crystal  symmetry  system  method  remark  heat of formation [eV atom⁻¹]
Ag2BaSbSi  I4mm  -  DFT-PBEsol  -  -0.41
Al2Ga5N7  Imm2  ordered, space group Imm2, 43% unlike pairs  DFT-PBEsol  -  -0.87
OsMoKO6  P-31m  -  DFT-PBEsol  doubtful  -1.61
ordered GaAs0.875Sb0.125  I-42m  -  DFT-r2SCAN  -  -0.42
Al8N7As  Fmm2  -  PET-OMAD-S+D3(BJ) (machine-learned potential)  -  -1.23
Al4CuNiCo2  Amm2  -  DFT-r2SCAN  -  -0.47
AlRuTi  Amm2  -  PET-MAD-S 1.6 (machine-learned potential)  -  -0.49
IrHgF6  R-3  -  DFT-HSE06  -  -1.58
Ca3Sc3Si2TaO14  P321  -  DFT-PBEsol  -  -3.26
Rh5Ni4  C2/m  -  PET-OMat-S (machine-learned potential)  -  0.04
ordered WReS2.5Te1.5  P3m1  -  r2SCAN+D3(BJ)  -  -0.42
Sn3NiRh2La3  P-62m  -  DFT (LDA)  -  -0.84